formula & case & functional & remark & quadrupole coupling C_Q of ¹⁷O [MHz] \\
\hline
a-InGaZnO4 model prepared by cooling at 3 K/ps & O atom (bonded to 2 Ga and 2 Zn; 3.44 Å from the defect) at an O vacancy holding one H (charge -1; as H on metal; the missing O was bonded to 2 In and 1 Ga; nearest metals Ga at 1.5 Å, In at 1.8 Å, In at 2.3 Å, Zn at 3.1 Å and Zn at 3.2 Å) & LAK on r2SCAN geometries & such values missed their lab check; a learned potential made the glass; it may ionize in a larger cell; metals trap two of the electrons, and in HSE06 such forms are almost never as stable as charge +1 & 3.21 \\